Calculated properties

| Compound | Symmetry | System | Functional | Remark | Result | experimental value |
|---|---|---|---|---|---|---|
| Sr₂TiRuO₆ | P4/mmm | lattice fixed to that of Sr₂HfRuO₆ | PBE | - | net magnetic moment 0.2 μB per atom | - |
| AuTlSeTe | P3m1 | at 2 GPa | r²SCAN | - | mean Fermi velocity 2.680 10⁵ m/s | - |
| FeTaO₄ | F222 | -1.6% axial strain in the [100] direction | PET-OMat-S (machine-learned potential) | - | energy relative to the unstrained cell 2.815 meV/atom; uniaxial stress, positive in tension -4.290 GPa | - |
| PbSrTiSnO₆ | P4/mmm | lattice fixed to that of PbSrZrSnO₆ | PBEsol | - | hole mass (harmonic mean over directions) 1.278 m_e | - |
| Ti₃GeO₈ | Cm | (100)-plane biaxial strain: +1.5% | PET-OMat-S+D3(BJ) (machine-learned potential) | - | volume 11 Å³ per atom | - |
| 3C-SiC | F-43m | - | PBEsol | - | calculated smallest direct gap 4.443 eV | smallest direct gap = 6.0 eV (3C, 298 K) |
| Al₇P₄As₃ | Cm | - | PBE | doubtful: it includes the strain energy of another functional's geometry | formation energy -0.6 eV per atom | - |
| InSbTe₃ | - | two-dimensional structure, isotropic in-plane strain of +3.2% | PBE+D3(BJ) | doubtful | electron affinity 4.9 eV | - |